Relaxed structures from a DFT study of Si on C's site at the 30° Shockley partial in C (Fd-3m)

They can include metastable forms and reference structures, such as a clean host or a free molecule. Learned potentials proposed many of the starting structures, and made any amorphous part.

The defect in the dipole's cell (C575Si, charge -1, net moment 1 μB), relaxed in r2SCAN:
576
Lattice="13.4648 -12.3769 0.6472 12.7765 12.3769 -0.4994 0 0 10.0687" pbc="T T T"
C 7.852 5.918 -0.179
C 10.81 3.852 -0.056
C 16.616 4.382 -0.065
C 12.253 5.91 -0.054
C 16.606 5.913 -0.08
C 9.325 6.43 -0.115
C 18.051 6.433 -0.122
C 9.336 7.981 -0.104
C 10.813 8.49 -0.051
C 9.4 1.783 -0.021
C 13.771 1.8 0.02
C 10.845 2.31 -0.014
C 15.206 2.32 0.001
C 15.176 3.86 -0.035
C 12.263 4.368 -0.042
C 13.707 6.422 -0.048
C 13.716 7.962 -0.037
C 15.167 8.471 -0.044
C 10.853 10.036 -0.008
C 15.192 10.011 -0.01
C 12.331 10.549 0.024
C 8.114 -0.292 0.136
C 12.394 -0.262 0.09
C 9.506 0.237 0.08
C 13.826 0.255 0.073
C 8.14 -1.854 0.209
C 16.83 -1.792 0.183
C 18.364 -4.381 0.31
C 6.733 -3.942 0.316
C 6.733 -2.455 0.305
C 5.277 -4.429 0.377
C 19.823 -3.859 0.376
C 19.815 -2.31 0.356
C 3.85 -1.859 0.467
C 21.32 -1.905 0.516
C 3.886 -0.281 0.558
Si 21.328 -0.122 0.628
C 2.508 0.251 0.619
C 2.63 1.816 0.739
C 25.892 -0.259 0.756
C 24.481 0.273 0.782
C 4.129 2.316 0.803
C 4.159 3.862 0.864
C 21.665 2.387 1.01
C 21.677 3.911 1.012
C 5.64 4.357 0.978
C 7.116 6.443 1.044
C 8.604 3.843 1.139
C 18.775 4.43 1.132
C 18.773 5.941 1.119
C 6.025 -0.436 1.202
C 7.181 1.745 1.156
C 20.183 1.943 1.179
C 8.636 2.295 1.189
C 17.358 2.347 1.23
C 12.999 3.855 1.229
C 17.34 3.884 1.189
C 10.067 4.365 1.179
C 14.444 4.371 1.222
C 10.059 5.913 1.164
C 14.433 5.909 1.208
C 11.523 6.426 1.196
C 15.881 6.423 1.19
C 11.534 7.971 1.21
C 15.886 7.955 1.196
C 12.998 8.481 1.23
C 14.562 -0.256 1.347
C 11.654 0.251 1.339
C 15.982 0.265 1.33
C 11.59 1.795 1.271
C 15.934 1.812 1.268
C 13.031 2.313 1.265
C 13.035 10.024 1.269
C 14.493 10.538 1.275
C 11.758 -10.535 1.379
C 13.211 -10.024 1.383
C 13.241 -8.482 1.429
C 14.701 -7.974 1.446
C 13.23 -3.86 1.446
C 13.194 -2.319 1.414
C 10.285 -1.815 1.422
C 14.634 -1.802 1.409
C 10.224 -0.272 1.365
C 18.798 -0.199 1.385
C 7.345 0.203 1.353
C 10.35 -7.958 1.472
C 10.351 -6.426 1.483
C 14.71 -6.431 1.467
C 11.798 -5.912 1.463
C 16.171 -5.922 1.499
C 11.785 -4.375 1.455
C 16.16 -4.375 1.491
C 8.883 -3.881 1.5
C 17.618 -3.857 1.531
C 8.858 -2.345 1.468
C 17.582 -2.309 1.491
C 19.031 -1.759 1.524
C 19.112 -6.455 1.62
C 7.451 -5.932 1.567
C 7.447 -4.414 1.561
C 6.007 -1.909 1.552
C 20.043 0.49 1.641
C 20.584 -4.371 1.683
C 4.554 -3.915 1.66
C 4.571 -2.392 1.673
C 22.073 -3.871 1.789
C 22.091 -2.32 1.822
C 4.738 0.213 1.793
C 23.6 -1.806 1.897
C 1.79 -0.27 1.859
C 0.377 0.26 1.892
C 23.739 -0.233 2.027
C 22.376 0.346 2.129
C 4.864 1.765 2.058
C 22.397 1.882 2.218
C 6.384 2.247 2.304
C 6.383 3.823 2.287
C 20.953 4.432 2.303
C 7.853 5.917 2.339
C 19.483 2.489 2.409
C 19.487 3.964 2.381
C 7.855 4.354 2.357
C 16.605 5.918 2.44
C 9.324 6.43 2.403
C 18.05 6.441 2.399
C 9.335 7.982 2.414
C 9.391 1.782 2.499
C 13.77 1.801 2.539
C 18.069 1.86 2.495
C 10.842 2.308 2.505
C 15.203 2.322 2.521
C 10.808 3.851 2.462
C 15.175 3.862 2.484
C 12.263 4.368 2.476
C 16.614 4.387 2.455
C 12.252 5.91 2.463
C 13.708 6.423 2.469
C 13.718 7.964 2.48
C 10.811 8.491 2.465
C 15.172 8.474 2.473
C 10.846 10.037 2.507
C 15.205 10.015 2.505
C 12.325 10.548 2.541
C 13.918 -10.548 2.626
C 12.398 -0.261 2.61
C 16.685 -0.244 2.625
C 9.466 0.24 2.611
C 13.826 0.257 2.594
C 18.056 0.282 2.588
C 11.054 -9.999 2.673
C 15.388 -10.035 2.653
C 11.074 -8.468 2.71
C 15.424 -8.492 2.705
C 12.522 -7.961 2.7
C 12.527 -6.424 2.717
C 13.979 -5.914 2.721
C 9.614 -4.385 2.746
C 13.966 -4.374 2.715
C 11.053 -3.864 2.714
C 15.417 -3.86 2.728
C 11.022 -2.325 2.683
C 15.377 -2.319 2.694
C 8.117 -1.835 2.731
C 12.456 -1.805 2.662
C 16.817 -1.792 2.705
C 8.023 -0.301 2.664
C 16.897 -7.989 2.756
C 8.18 -6.432 2.801
C 16.907 -6.437 2.776
C 9.625 -5.915 2.756
C 18.378 -5.926 2.842
C 18.374 -4.362 2.827
C 6.713 -3.897 2.838
C 6.699 -2.353 2.827
C 5.272 -4.415 2.898
C 19.85 -3.83 2.892
C 19.846 -2.255 2.871
C 3.885 -1.859 2.982
C 21.386 -1.762 3.078
C 3.992 -0.301 3.063
C 2.555 0.246 3.12
C 20.226 0.46 3.208
C 25.882 -0.261 3.28
C 21.58 -0.193 3.3
C 24.472 0.268 3.307
C 2.642 1.811 3.251
C 4.135 2.309 3.316
C 4.163 3.861 3.378
C 21.676 2.416 3.504
C 21.683 3.928 3.531
C 5.643 4.357 3.493
C 20.24 1.936 3.576
C 18.773 5.943 3.644
C 7.117 6.447 3.559
C 7.16 1.737 3.683
C 8.629 2.289 3.708
C 17.358 2.349 3.75
C 8.601 3.84 3.657
C 12.999 3.855 3.747
C 17.34 3.887 3.712
C 10.066 4.363 3.696
C 14.444 4.371 3.74
C 18.775 4.433 3.657
C 10.058 5.912 3.681
C 14.433 5.908 3.727
C 11.523 6.425 3.713
C 15.88 6.423 3.71
C 11.534 7.97 3.726
C 15.884 7.953 3.716
C 12.999 8.48 3.746
C 18.932 -0.198 3.801
C 11.591 1.795 3.788
C 15.934 1.813 3.792
C 13.032 2.314 3.784
C 13.035 10.023 3.783
C 14.496 10.537 3.788
C 11.755 -10.538 3.898
C 13.209 -10.024 3.902
C 13.24 -8.482 3.947
C 13.194 -2.319 3.934
C 10.286 -1.815 3.935
C 14.633 -1.801 3.93
C 10.231 -0.271 3.873
C 14.558 -0.256 3.877
C 7.27 0.201 3.938
C 11.657 0.251 3.85
C 15.976 0.265 3.859
C 10.351 -7.95 3.99
C 14.701 -7.972 3.964
C 10.353 -6.422 4.002
C 14.711 -6.428 3.985
C 11.799 -5.91 3.981
C 16.174 -5.918 4.016
C 11.785 -4.374 3.974
C 16.164 -4.369 4.008
C 8.884 -3.881 4.012
C 13.23 -3.859 3.964
C 17.629 -3.846 4.047
C 8.86 -2.345 3.98
C 17.598 -2.295 4.003
C 19.067 -1.739 4.027
C 19.115 -6.452 4.136
C 7.452 -5.931 4.078
C 7.447 -4.414 4.069
C 20.59 -4.362 4.198
C 4.55 -3.918 4.184
C 4.561 -2.4 4.21
C 5.982 -1.906 4.163
C 22.072 -3.865 4.302
C 22.103 -2.313 4.349
C 23.602 -1.814 4.421
C 1.8 -0.272 4.365
C 4.662 0.219 4.376
C 0.381 0.258 4.397
C 5.971 -0.434 4.525
C 23.71 -0.248 4.539
C 22.284 0.293 4.585
C 4.844 1.775 4.587
C 22.365 1.859 4.708
C 6.377 2.259 4.824
C 6.38 3.827 4.804
C 20.957 4.427 4.817
C 19.526 2.388 4.889
C 19.511 3.913 4.883
C 7.855 4.356 4.873
C 7.853 5.919 4.855
C 9.325 6.431 4.918
C 18.051 6.433 4.92
C 9.336 7.984 4.93
C 9.4 1.782 5.014
C 18.112 1.838 4.997
C 10.845 2.31 5.021
C 15.207 2.321 5.041
C 10.81 3.851 4.979
C 15.177 3.861 5.003
C 12.264 4.368 4.993
C 16.616 4.383 4.975
C 12.253 5.909 4.98
C 16.606 5.914 4.959
C 13.707 6.422 4.987
C 13.716 7.961 4.997
C 10.813 8.489 4.982
C 15.168 8.471 4.991
C 10.852 10.032 5.026
C 15.193 10.009 5.024
C 13.92 -10.55 5.14
C 12.393 -0.262 5.13
C 16.756 -0.243 5.118
C 9.506 0.237 5.115
C 13.824 0.256 5.116
C 18.191 0.298 5.066
C 13.771 1.8 5.059
C 12.329 10.546 5.056
C 11.041 -10.016 5.184
C 15.391 -10.036 5.167
C 11.066 -8.475 5.226
C 15.425 -8.492 5.22
C 12.519 -7.966 5.217
C 12.526 -6.426 5.234
C 13.98 -5.914 5.238
C 13.968 -4.372 5.232
C 11.052 -3.864 5.232
C 15.423 -3.856 5.245
C 11.019 -2.324 5.201
C 15.388 -2.313 5.209
C 8.14 -1.854 5.244
C 12.454 -1.805 5.18
C 16.84 -1.786 5.217
C 8.115 -0.292 5.171
C 16.899 -7.99 5.271
C 8.177 -6.43 5.32
C 16.909 -6.437 5.292
C 9.624 -5.915 5.275
C 9.612 -4.384 5.265
C 18.378 -4.36 5.343
C 6.733 -2.455 5.341
C 18.38 -5.925 5.358
C 5.277 -4.428 5.417
C 6.733 -3.941 5.352
C 19.852 -3.829 5.408
C 19.855 -2.255 5.391
C 3.851 -1.86 5.502
C 21.381 -1.776 5.601
C 3.889 -0.281 5.591
C 2.513 0.25 5.651
C 25.882 -0.263 5.785
C 21.528 -0.222 5.798
C 24.458 0.265 5.814
C 2.633 1.816 5.772
C 4.13 2.317 5.837
C 4.16 3.864 5.898
C 21.672 2.393 6.017
C 21.68 3.913 6.045
C 5.642 4.359 6.011
C 20.247 0.424 6.105
C 20.249 1.888 6.128
C 7.117 6.446 6.076
C 6.026 -0.436 6.238
C 7.181 1.745 6.19
C 8.636 2.295 6.223
C 8.604 3.842 6.173
C 17.352 3.872 6.225
C 10.068 4.364 6.212
C 18.79 4.401 6.168
C 10.059 5.91 6.196
C 14.434 5.908 6.244
C 18.781 5.926 6.158
C 11.523 6.424 6.23
C 15.882 6.422 6.227
C 11.536 7.968 6.243
C 15.886 7.955 6.232
C 11.59 1.795 6.307
C 15.952 1.808 6.303
C 13.033 2.313 6.302
C 17.383 2.334 6.263
C 13 3.854 6.265
C 14.446 4.37 6.258
C 13 8.479 6.263
C 13.037 10.021 6.301
C 14.495 10.536 6.307
C 11.749 -10.543 6.411
C 13.208 -10.028 6.416
C 13.198 -2.318 6.449
C 14.641 -1.8 6.444
C 10.224 -0.272 6.401
C 14.579 -0.257 6.384
C 18.954 -0.213 6.374
C 7.345 0.203 6.388
C 11.654 0.251 6.376
C 16.016 0.265 6.364
C 13.239 -8.485 6.462
C 10.349 -7.958 6.506
C 14.701 -7.974 6.48
C 10.351 -6.426 6.518
C 14.711 -6.43 6.501
C 11.798 -5.912 6.498
C 16.175 -5.918 6.533
C 11.785 -4.375 6.49
C 16.166 -4.37 6.524
C 8.883 -3.882 6.535
C 13.231 -3.859 6.48
C 8.858 -2.345 6.503
C 17.604 -2.297 6.521
C 10.285 -1.816 6.457
C 7.453 -5.936 6.604
C 7.447 -4.416 6.597
C 17.631 -3.847 6.563
C 6.007 -1.909 6.587
C 19.073 -1.751 6.555
C 19.115 -6.452 6.653
C 20.591 -4.364 6.716
C 4.554 -3.915 6.696
C 4.571 -2.392 6.708
C 22.075 -3.87 6.818
C 4.739 0.213 6.827
C 22.107 -2.321 6.867
C 23.608 -1.818 6.936
C 1.796 -0.271 6.885
C 0.386 0.257 6.915
C 23.724 -0.254 7.047
C 22.301 0.287 7.075
C 4.865 1.765 7.092
C 22.37 1.851 7.219
C 6.384 2.247 7.338
C 6.382 3.822 7.32
C 20.958 4.415 7.335
C 19.532 2.37 7.441
C 19.515 3.896 7.411
C 7.855 4.353 7.39
C 7.853 5.916 7.371
C 9.326 6.425 7.432
C 18.055 6.431 7.432
C 9.338 7.971 7.443
C 9.391 1.781 7.534
C 18.118 1.827 7.525
C 10.842 2.308 7.54
C 10.808 3.851 7.496
C 15.18 3.858 7.518
C 12.263 4.367 7.51
C 16.622 4.379 7.489
C 12.253 5.91 7.497
C 16.609 5.912 7.473
C 13.708 6.423 7.504
C 13.718 7.963 7.514
C 10.814 8.484 7.498
C 15.173 8.474 7.507
C 10.854 10.028 7.543
C 15.205 10.015 7.539
C 12.402 -0.262 7.643
C 16.761 -0.246 7.643
C 9.466 0.239 7.645
C 13.835 0.255 7.626
C 18.19 0.283 7.614
C 13.777 1.799 7.572
C 15.214 2.318 7.554
C 12.332 10.544 7.57
C 13.921 -10.55 7.656
C 11.043 -10.02 7.7
C 15.389 -10.035 7.684
C 11.066 -8.478 7.742
C 15.424 -8.492 7.738
C 12.519 -7.967 7.733
C 13.968 -4.373 7.748
C 11.053 -3.865 7.749
C 11.023 -2.326 7.717
C 15.388 -2.314 7.724
C 12.458 -1.805 7.695
C 16.839 -1.79 7.734
C 8.023 -0.301 7.699
C 16.898 -7.989 7.789
C 8.179 -6.442 7.836
C 12.525 -6.427 7.75
C 16.908 -6.437 7.809
C 9.624 -5.92 7.791
C 13.98 -5.915 7.755
C 9.614 -4.388 7.781
C 15.422 -3.858 7.761
C 8.117 -1.835 7.766
C 18.379 -5.926 7.875
C 5.274 -4.42 7.932
C 18.376 -4.363 7.86
C 6.714 -3.899 7.872
C 19.852 -3.833 7.927
C 6.699 -2.354 7.862
C 19.854 -2.257 7.911
C 3.886 -1.858 8.016
C 21.394 -1.781 8.114
C 3.992 -0.301 8.097
C 2.556 0.246 8.152
C 25.901 -0.263 8.289
C 21.581 -0.219 8.297
C 24.506 0.262 8.315
C 2.642 1.811 8.284
C 4.134 2.309 8.349
C 4.162 3.859 8.412
C 21.675 2.393 8.542
C 5.641 4.355 8.527
C 21.68 3.912 8.563
C 7.115 6.441 8.592
C 7.159 1.737 8.717
C 20.256 1.869 8.698
C 8.629 2.289 8.743
C 8.6 3.84 8.691
C 17.349 3.873 8.741
C 10.066 4.363 8.73
C 18.787 4.403 8.686
C 10.058 5.911 8.715
C 18.78 5.926 8.671
C 11.523 6.425 8.748
C 15.881 6.421 8.742
C 15.884 7.953 8.749
C 11.592 1.795 8.821
C 15.947 1.808 8.819
C 13.034 2.313 8.816
C 17.376 2.334 8.781
C 13 3.854 8.78
C 14.446 4.37 8.773
C 14.434 5.908 8.76
C 11.535 7.969 8.761
C 13 8.48 8.78
C 13.037 10.024 8.817
C 14.497 10.538 8.822
C 11.764 -10.542 8.924
C 13.212 -10.024 8.93
C 10.231 -0.271 8.906
C 14.574 -0.258 8.9
C 18.951 -0.218 8.911
C 11.658 0.251 8.882
C 16.005 0.263 8.881
C 20.315 0.382 8.913
C 13.241 -8.482 8.979
C 10.35 -7.958 9.024
C 14.701 -7.973 8.997
C 10.352 -6.427 9.035
C 14.71 -6.43 9.018
C 11.798 -5.912 9.015
C 16.172 -5.92 9.05
C 11.785 -4.375 9.007
C 16.163 -4.373 9.041
C 8.884 -3.883 9.046
C 13.231 -3.86 8.997
C 8.86 -2.346 9.014
C 13.197 -2.319 8.966
C 17.596 -2.304 9.037
C 10.286 -1.816 8.968
C 14.639 -1.801 8.96
C 7.269 0.201 8.972
C 7.453 -5.938 9.11
C 7.448 -4.418 9.102
C 17.624 -3.854 9.08
C 19.057 -1.765 9.075
C 19.113 -6.457 9.17
C 20.584 -4.374 9.232
C 4.55 -3.919 9.217
C 4.561 -2.4 9.243
C 5.982 -1.906 9.197
C 22.078 -3.887 9.324
C 22.096 -2.355 9.37
C 1.801 -0.271 9.398
C 4.66 0.219 9.411
C 0.385 0.26 9.427
C 23.616 -1.82 9.452
C 23.795 -0.25 9.541
C 22.472 0.321 9.46
C 5.97 -0.434 9.56
C 4.843 1.775 9.621
C 22.411 1.859 9.712
C 6.379 3.826 9.839
C 6.376 2.259 9.859
C 19.505 3.913 9.932
C 7.854 4.355 9.908
C 20.954 4.418 9.854
C 18.098 1.836 10.043
C 19.51 2.391 9.97
C 18.157 0.289 10.133
C 13.921 -10.549 10.172
C 11.059 -10.005 10.216
C 15.39 -10.037 10.201
C 11.019 -2.325 10.234
C 15.384 -2.316 10.242
C 12.454 -1.806 10.212
C 16.739 -0.245 10.159
C 11.073 -8.471 10.259
C 15.424 -8.494 10.254
C 12.522 -7.963 10.25
C 16.896 -7.993 10.305
C 12.527 -6.425 10.268
C 16.905 -6.443 10.326
C 9.623 -5.918 10.308
C 13.98 -5.914 10.272
C 9.612 -4.386 10.298
C 13.967 -4.373 10.265
C 11.052 -3.865 10.266
C 15.419 -3.859 10.278
C 8.177 -6.435 10.353
C 18.371 -5.935 10.393
